Simulation summary

Q: What does GGA-PBEsol give for BiFeSrPbO6 (#216) (at the lattice parameters of BaSrFeBiO6) (remark: doubtful)?
A: The density of states within about 0.2 eV of the Fermi energy is 0.162 states/eV per atom and the spin polarization near EF is -80.84 %.

Q: What does GGA-PBE give for FeMnGe4 (#97) (+2% (100) biaxial strain, out-of-plane dimension fixed)?
A: The density of states within about 0.2 eV of the Fermi energy is 0.532 states/eV per atom, the spin polarization near EF is -27.24 % and the highest spin magnetic moment among all atomic sites is 1.910 μ_B.

Q: What does DFT-LDA give for a 2D form of Zr2SSe2Te (remark: doubtful)?
A: The density of states within about 0.2 eV of the Fermi energy is 0.138 states/eV per atom.

Q: What does WC give for Pt2SiGe (#26)?
A: The density of states within about 0.2 eV of the Fermi energy is 0.246 states/eV per atom.

Task: estimate the r²SCAN result for Al2TiRu (#225).
Answer: density of states within about 0.2 eV of the Fermi energy 0.934 states/eV per atom, mean Fermi velocity ⟨vF⟩ 2.675 10⁵ m/s, spin polarization near EF 74.94 % and highest spin magnetic moment among all atomic sites 0.469 μ_B

Task: estimate the r²SCAN result for TaWN2 (Pmm2) (+3% biaxial strain in the (100) plane, other dimensions held).
Answer: density of states within about 0.2 eV of the Fermi energy 0.419 states/eV per atom and mean Fermi velocity ⟨vF⟩ 4.719 10⁵ m/s

Q: What does vdW-DF-cx give for MoVBr6 (#162)?
A: The density of states within about 0.2 eV of the Fermi energy is 0.603 states/eV per atom, the spin polarization near EF is 76.30 % and the highest spin magnetic moment among all atomic sites is 1.844 μ_B.

Task: estimate the GGA-PBEsol result for GeSb2Se2Te2 (#166).
Answer: density of states within about 0.2 eV of the Fermi energy 0.434 states/eV per atom